Simulation summary

a-In-Ga-O (cation ratio In:Ga = 2:1), Ga atom (bonded to 4 O; 2.91 Å from the defect) at an O vacancy holding two H (charge 0; as two H on metals; the missing O was bonded to 3 In and 1 Ga; nearest metals Ga at 1.9 Å, In at 2.2 Å, In at 2.3 Å, In at 2.5 Å and In at 3.4 Å)
functional: r2SCAN
remark: such values missed their lab check; a learned potential made the glass
quadrupole coupling C_Q of ⁷¹Ga: 19.0 MHz
field-gradient asymmetry η: 0.56